DFT results

At the DFT (PBEsol) level, the band of the rock of CH3 bonded to Si (mixed with the motion of the slab's own bonds; the 3rd highest in wavenumber of 3 such; one mode per cell) at the reacting site after the step O-H* + SiMe3(NMe2) → O-SiMe3* + HNMe2 on OH-terminated α-cristobalite SiO<sub>2</sub>(101) with 4.9 single Si-OH groups per nm² (slab model with a cell area of 1.6 nm²) (remark: not checked against measurements; the product may have lower forms; less sure, as it couples to atoms that were held) shows an I<sub>IR</sub> per cell (E ⊥ surface) of 0.2 km/mol.